Compound  Case  Functional  Remark  Result
near-interfacial Si-site C in the SiO$_{2}$/4H-SiC(11$\bar{2}$0) system  2.1 Å into the amorphous SiO2 from interface 2, at a site bonded to 4 O  HSE06  one site in one model; includes a wider rearrangement of the stack; involves a charge that breaks a bond of the interface's own; this method missed its lab check  effective correlation energy U (charge 0) 0.65 eV
interstitial gallium near the interface between amorphous SiO$_{2}$ and amorphous InGaZnO$_{4}$ in model 2  2.3 Å into the amorphous SiO2 from interface 2, bonded to 5 O at charge +3, bonded to 1 O at charge +1  TASK  one site in one model; not converged with the cell's size; an unsure charge correction; its depth differs with its charge; the same calculation in HSE06 missed its lab check  effective correlation energy U (charge +2) -1.56 eV
As-vacancy defect near the Al$_{2}$O$_{3}$–In$_{0.5}$Ga$_{0.5}$As(001) (cation-terminated) interface  7.9 Å into the In0.5Ga0.5As from interface 1, the upper cation-terminated (001) face of In0.5Ga0.5As against Al2O3, at a site bonded to 2 Ga + 2 In  HISS  one site in one model; not converged with the cell's size; the same calculation in HSE06 missed its lab check  effective correlation energy U (charge 0) -0.03 eV; effective correlation energy U (charge -1) 0.46 eV
O vacancy near the interface of SiO2 on Si3N4 (model 2)  2.2 Å into the amorphous SiO2 from interface 1, at a site bonded to 2 Si  TASK  one site in one model; the same calculation in HSE06 missed its lab check  effective correlation energy U (charge +1) -0.38 eV; effective correlation energy U (charge 0) 4.67 eV
near-interface N_O in an a-Al$_{2}$O$_{3}$/a-InGaZnO$_{4}$ stack  0.6 Å into the amorphous InGaZnO4 from interface 2, at a site bonded to 1 Al + 1 Ga + 1 In  TASK  one site in one model; includes a wider rearrangement of the stack; not converged with the cell's size; an unsure charge correction; its depth differs with its charge; the same calculation in HSE06 missed its lab check  effective correlation energy U (charge +4) -0.10 eV; effective correlation energy U (charge +3) -0.25 eV
interstitial H near the interface of amorphous HfO2 on amorphous SiO2  3.4 Å into the amorphous SiO2 from interface 1, bonded to 1 O at charge +1, bonded to 1 Si at charge -1  HISS  one site in one model; the same calculation in HSE06 missed its lab check  effective correlation energy U (charge 0) -3.25 eV
V_Ge near the HfO$_{2}$/Ge(001) interface  7.5 Å into the Ge from interface 1, the upper (001) face of Ge against HfO2, at a site bonded to 4 Ge  HSE06  one site in one model; includes a wider rearrangement of the stack; a nearby site is lower; a lower state of another sort isn't counted; not converged with the cell's size; this method missed its lab check  effective correlation energy U (charge 0) 0.55 eV
H interstitial near the Ge(001) interface with GeO$_{2}$  7.7 Å into the Ge from interface 2, bonded to 2 Ge at charge +1, bonded to 1 Ge at charge -1  HISS  one site in one model; its depth differs with its charge; the same calculation in HSE06 missed its lab check  effective correlation energy U (charge 0) -0.17 eV
Ga on Si's site near the interface of SiO2 on the polar faces of Al0.25Ga0.75N  2.3 Å into the amorphous SiO2 from interface 1, the metal face, (0001), of Al0.25Ga0.75N against SiO2, at a site bonded to 4 O  TASK  one site in one model; includes a wider rearrangement of the stack; involves a charge at which the stack's own anions bond to each other; not converged with the cell's size; the same calculation in HSE06 missed its lab check  effective correlation energy U (charge 0) -0.01 eV
Al vacancy near the pseudomorphic Al$_{0.25}$Ga$_{0.75}$N/GaN(0001) interface  1.0 Å into the Al0.25Ga0.75N from interface 2, the N face, (000-1), of GaN against Al0.25Ga0.75N, at a site bonded to 4 N  r2SCAN  one site in one model; a broken-symmetry spin state; the same calculation in HSE06 missed its lab check  effective correlation energy U (charge 0) 0.93 eV